{"compound": "amorphous InGaZnO4", "system": "Zn atom (bonded to 3 O; to 5 O without the defect; 2.45 Å from the defect) at an O vacancy (charge +2; the missing O was bonded to 1 In and 3 Zn; nearest metals Zn at 2.2 Å, In at 2.2 Å, Zn at 2.4 Å, Zn at 2.5 Å and Zn at 3.3 Å)", "method": "HSE06 on r2SCAN geometries", "remark": "such values missed their lab check; a learned potential made the glass", "C_Q (e²qQ/h) of ⁶⁷Zn [MHz]": 52.7}
{"compound": "180° domain wall on the (21-30) plane in wurtzite Al0.833Sc0.167N", "system": "IDB* structure, kink-kink separation 2.5 cells, kink-mediated wall motion using the existing kinks, one random occupation of 216 sites", "method": "HSE06 on r2SCAN+rVV10 geometries", "remark": "not checked against measurements", "domain wall energy [mJ/m²]": 229}
{"compound": "step in which adsorbed CHCO and adsorbed O react to give adsorbed CCO and adsorbed OH on Cu(111)", "method": "harmonic transition-state theory on RPBE//rev-vdW-DF2", "log10 of the forward rate constant in s⁻¹ at 200 °C, per site at unit coverages": 8.3, "log10 of the forward rate constant in s⁻¹ at 300 °C, per site at unit coverages": 9.1, "log10 of the forward rate constant in s⁻¹ at 400 °C, per site at unit coverages": 9.6, "log₁₀(k_−1/s⁻¹), reverse step, per site with θ = 1 for each reacting adsorbate, T = 300 °C": 4.3}
{"compound": "reaction 23 Mo(s) + Mo(C6H6)2(g) → 12 Mo2C(s) + 6 H2(g)", "method": "rev-vdW-DF2", "remark": "this method missed its lab check, putting depositions too far uphill", "ZPE-uncorrected reaction energy (electronic energies only) [eV]": -8.57, "free energy of reaction, ΔG_r, at 200 °C and a partial pressure of 1 bar for each gas [eV]": -12.93, "free energy of reaction, ΔG_r, at 300 °C and a partial pressure of 1 bar for each gas [eV]": -13.50, "free energy of reaction, ΔG_r, at 400 °C and a partial pressure of 1 bar for each gas [eV]": -14.12}
{"compound": "initially bare wurtzite ZnO(10-10), after adsorbing 0.7 HBr per nm²", "system": "1.34 nm² cell", "method": "r2SCAN+rVV10", "average Bader charge, before surface modification, on surface O atoms that receive 1 added H [e]": -1.24, "Q_Bader (mean, after modification) of surface O bonded to 1 added H [e]": -1.25, "⟨d(O–Zn)⟩ of the intact back bonds before modification for surface O bonded to 1 of the added H atoms [angstrom]": 1.884, "d_bb(O–Zn), mean over intact back bonds, after modification, surface O bonded to 1 added H [angstrom]": 2.042}
{"compound": "w-AlN", "system": "Gd replacing Al (Gd_Al), atoms exchanged with reservoirs of the pure elements", "method": "DFT-HSE06", "remark": "the guest's 4f shell is frozen; not checked against measurements", "formation energy with the Fermi level at midgap [eV]": 1.95, "thermodynamically stable charge state at E_F = E_VBM + E_g/2 [e]": 0.00, "defect formation energy of the +1 charge state for E_F at the valence band edge [eV]": 1.72, "defect formation energy of the 0 charge state for E_F at the valence band edge [eV]": 1.95}
{"compound": "one W atom on suspended single-layer 1T-PtS2 with a closest-spaced pair of V_S, one per face", "method": "RPBE on r2SCAN+rVV10 geometries", "remark": "the same calculation in r2SCAN+rVV10 missed its lab check; the empty opening is metastable", "saddle-point energy for permeation relative to the free atom [eV]": -5.47}
{"compound": "AlH2I adsorbed on Al-terminated γ-TiAl(110)", "method": "RPBE//rev-vdW-DF2", "remark": "the same calculation in rev-vdW-DF2 missed its lab check on binding energies; a bond is so stretched that an adsorbate may be little more than its pieces", "ΔG of adsorption at 200 °C and a pressure of 10 Pa, harmonic adsorbate model [eV]": -0.30, "ΔG of adsorption at 300 °C and a pressure of 10 Pa, harmonic adsorbate model [eV]": -0.03, "ΔG of adsorption at 400 °C and a pressure of 10 Pa, harmonic adsorbate model [eV]": 0.24}